DFT results

[rev-vdW-DF2] adsorbed BOC(CH₃)(CHC(CH₃)(O)) on Mo(110) (remark: this method missed its lab check; some starts fell apart, so it may be short-lived): ΔEf [BH₃(g)/H₂O(g)/CH₄(g)/H₂(g) reference] = 1.51 eV
[DFT (r2SCAN)] glassy Ga₂O₃, O atom (neighbours Ga at 1.95 Å (which has 4 O), Ga at 1.95 Å (3 O), Ga at 1.96 Å (5 O); 2.04 Å from the defect) at an O vacancy holding one H (charge -1; as H on metal; the missing O was bonded to 3 Ga; nearest metals Ga at 1.7 Å, Ga at 1.8 Å, Ga at 2.5 Å, Ga at 3.0 Å and Ga at 3.7 Å) (remark: not checked against measurements; a learned potential made the glass; metals trap two of the electrons, and in HSE06 such forms are almost never as stable as charge +1; without the cell's charged background, about 0.2 eV higher per unit of positive charge; with the core hole its sign may differ): O 1s binding energy shift in the initial-state approximation, relative to the O mean in the pristine film = -0.02 eV, initial-state chemical shift of the O 1s XPS binding energy from the same atom's defect-free value = -0.54 eV
[r2SCAN with HSE06 band edges] MgO in Fm-3m, Ge on Mg's site, with the pure elements as reservoirs (remark: not checked against measurements): defect formation energy at mid-gap = 4.43 eV, thermodynamically stable charge state at EF = E_VBM + Eg/2 = 2 e
[r2SCAN+rVV10] a-HfO₂ with an OH site density of 6.7 sites/nm², reaction O-H* + Hf(NEtMe)4 → O-Hf(NEtMe)3* + HNEtMe (Hf(NEtMe)4 = tetrakis(ethylmethylamido)hafnium) at a full inhibitor layer of bis(dimethylamino)dimethylsilane (bound by SiMe2(NMe2)2 + H* → SiC4H12N* + C2H7N; 1.7 per nm²), less one molecule per cell,, 1.19 nm² periodic slab model (remark: not checked against measurements; one patch of a glass that a learned potential made; other bonds change too): apparent barrier (transition state vs. separated reactants) = -1.47 eV, change in transition-state energy on inhibition, inhibited minus uninhibited, most favourable site on each surface = 0.69 eV, reaction energy to the adsorbed products, relative to the separated reactants = -1.49 eV, overall reaction energy, separated reactants to separated products = -2.46 eV
[r2SCAN-D4//ωB97X-D3(BJ)] gas-phase DEA channel RhCl(PF₃)₂ + e⁻ → RhCl(PF₃)⁻ + PF₃ (remark: not checked against measurements): thermochemical threshold at 0 K = -0.72 eV
[ωB97M(2)//PBE0-D3(BJ)] gas-phase reaction MoF6 + SiH4 → MoHF5 + SiH3F (remark: not checked against measurements): one-step barrier height in enthalpy at 298 K with respect to the free reactants = 99.9 kJ mol⁻¹
[DFT (r2SCAN)] Ca and Si co-doped wurtzite GaN (16.7% and 16.7% of cation sites, respectively), fully relaxed, single Ga₃₂Ca₈Si₈N₄₈ SQS (remark: the same calculation in r2SCAN+rVV10 missed its lab check): εxx^∞ (x ⊥ c) = 5.32, optical dielectric constant along the c-axis = 5.41
[r2SCAN-D4//ωB97X-D3(BJ)] gaseous ZnMe(NMe2), name: (dimethylamido)(methyl)zinc (remark: not checked against measurements; a structure keeps a stray imaginary mode): adiabatic ionization energy = 7.15 eV
[DFT (r2SCAN)] Si₃Ge in the P-4m2 structure with 2.08% substitution of Ge by C (2.5×10²⁰ cm⁻³), ordered alloy phase, periodic dopants in the neutral charge state, undoped r2SCAN lattice vectors, spin-orbit effects omitted (remark: not checked against measurements): doping-induced valence band edge shift (aligned at the host cores) = -0.004 eV, VBM spectral weight = 98 %, carbon character of the valence band edge = 0.4 %, ΔEC on doping (host-core aligned) = 0.001 eV, CBM spectral weight = 98 %, carbon character of the conduction band edge = 0.5 %
[DFT (r2SCAN)] amorphous In-Ga-Zn oxide (In:Ga:Zn = 5:1:6), O atom (bonded to 1 Ga and 3 Zn; 3.61 Å from the defect) at interstitial H (charge -1; as a hydroxyl; nearest metals Zn at 2.3 Å, Zn at 2.4 Å, Zn at 2.8 Å, Zn at 2.8 Å and In at 2.8 Å) (remark: such values missed their lab check; a learned potential made the glass; it may ionize in a larger cell; metals trap two of the electrons, and in HSE06 such forms are almost never as stable as charge +1; includes a lasting rearrangement of the glass): ¹⁷O quadrupole coupling C_Q (eQV_zz/h) = -3.35 MHz, η (EFG) = 0.14
[r2SCAN+rVV10] SiO₂(101) (α-cristobalite, 4.9 single silanols/nm²), band of the Si-O stretch of OH bonded to Si (mixed with the bend of OH bonded to Si; motion of the slab's own bonds; 3 modes per cell) at the reacting site before the step O-H* + SiMe2(NMe2)2 → O-SiMe2(NMe2)* + HNMe2, slab model with a cell area of 1.6 nm² (remark: such values missed their lab check in r2SCAN+rVV10): ω_harm (lowest mode of the band) = 891 cm⁻¹, ν̃_harm of the band's highest-wavenumber component = 917 cm⁻¹, harmonic frequency ω seen with the IR field perpendicular to the surface plane = 914 cm⁻¹, band position (harmonic, electric vector parallel to the surface) = 900 cm⁻¹
[DFT-LDA] 3-layer stack of GaSe in AbbA BaaB AbbA stacking, sites labeled bottom to top, uppercase for anions and lowercase for cations (remark: not checked against measurements): ΔV (electrostatic potential averaged over atomic sites, layer 2 − layer 1, counted from the bottom) = 9.2 mV, ΔV (electrostatic potential averaged over atomic sites, layer 3 − layer 2, counted from the bottom) = -9.2 mV
[hybrid DFT (HSE06)] monoclinic ZrO₂, Ge substituting for Zr, charge -1, spin 1/2, about C1 symmetry, nucleus: O with 3 Zr at 2.10 to 2.20 Å, 2.47 Å from the atom with the most spin (remark: this charge is never the stable one): ¹⁷O HFC principal value Aii (lowest in magnitude) = -26.3 MHz, intermediate-magnitude principal value of the ¹⁷O hyperfine tensor = -26.4 MHz, largest-magnitude principal value of the ¹⁷O hyperfine tensor = -49.3 MHz, core spin-polarisation contribution to A_iso(¹⁷O) = 5.77 MHz
[ωB97X-D3(BJ)] reactant complex for HF + cyclo[NHSiH₂NHSiH₂] → NH₂SiH₂NHSiH₂F in the gas phase, singlet; second reactant: a molecular model of a silazane ring of two Si; surface modeled: silicon nitride: Hirshfeld partial charge summed over the first reactant's atoms = -0.14 e
[r2SCAN+rVV10] wurtzite ZnO with yttrium substituted on 8.33% of cation sites and a compensating cation-vacancy concentration of 4.17% of cation sites, fully relaxed, single Zn₄₂Y₄O₄₈ SQS (remark: the same calculation in HSE06 missed its lab check): calculated bandgap (counting any defect levels) = 1.40 eV
[ωB97M-V//PBE0-D3(BJ)] gas-phase reaction HfCl(NH2)3 → Hf(NH2)3 + Cl (remark: not checked against measurements): DH_298 (bond dissociation enthalpy) = 535.0 kJ mol⁻¹, ΔG_rxn at 298 K and 1 bar = 495 kJ mol⁻¹, ΔG_rxn at 500 K and 1 bar = 468 kJ mol⁻¹, ΔG_rxn at 700 K and 1 bar = 441 kJ mol⁻¹
[r2SCAN+rVV10] a-Ta₂O₅ with an OH site density of 4.7 sites/nm², (ethylcyclopentadienyl)(pyrrolyl)ruthenium adsorbed, 1.27 nm² periodic slab model (remark: not checked against measurements; one patch of a glass that a learned potential made; the slab has a lower form): molecular E_ads, negative for exothermic adsorption = -1.96 eV
[DFT (r2SCAN)] AlN in P6₃mc, #186, (101̄0) cleavage with H occupying interstitial sites on the fracture plane, wurtzite-type, 1 H per 4 planar primitive cells (1.62 at./nm²), electrically neutral cell, fracture through the 1.79 Å gap between atomic planes, Al and N in the outermost layer of each face (remark: on a k-mesh that may miss the band edges): calculated electronic band gap (cleaved without relaxation, surfaces far apart) = 1.15 eV
[rev-vdW-DF2] adsorbed CH₂C(C)CH₂ on Ru(0001): shortest C–Ru bond length between adsorbate and surface = 1.99 Å, longest C-C bond length in the adsorbate = 1.48 Å, largest C-H bond length inside the adsorbate = 1.10 Å
[r2SCAN+rVV10] AlMe2Cl adsorbed on Si(100)-(2×1), with one NH2 and one H on each dimer, and every NH2 on the same side of the row, adsorbed as the whole molecule, 0.85 per square nanometre (remark: not checked against measurements; counts from the monomer, though the vapour can be largely dimers): adsorption energy (negative if bound) = -1.63 eV
[DD-RSH-CAM] InAl₇N₈ in Cm, #8, Be substituting for In, alloy with ordered site occupancies (remark: a lower state may be missing; this method missed its lab check on levels): full width at half maximum of the emission band at 300 K for electron capture at charge 0 = 0.72 eV
[rev-vdW-DF2] NbI3 in P63/mcm (remark: not checked against measurements; has imaginary modes; open d shells are described poorly without a U): formation enthalpy (from solid Nb and I₂ gas) = -0.74 eV per atom
[r2SCAN on r2SCAN+rVV10 geometries] Al₂O₃ (amorphous, 7.2 surface OH per nm²), surface O atom (bonded to Mo of the adsorbate; 2.0 Å above the adsorbate-free surface's top heavy atom) beside reacted MoF6 (split into F5MoO (with O from the slab, with no bond to the surface) and F (on Al)), adsorbed at an areal density of 0.90/nm² (remark: one small patch, and a learned potential made the glass; the surface is metastable, as it has a lower form; includes a rearrangement of the slab; other products may be lower): net Bader charge of the oxygen atom in the ground state = -0.68 e
[optB88-vdW//r2SCAN+rVV10] pristine Cu(111), tricarbonyl(trimethylenemethane)ruthenium adsorbed on a full inhibitor layer of methanesulfonic acid (bound by MeSO3H → CH3SO3* + ½ H2; 5.4 per nm²), 1.48 nm² periodic slab model (remark: not checked against measurements; the reference layer relaxed to a lower form): molecular E_ads, negative for exothermic adsorption = -0.60 eV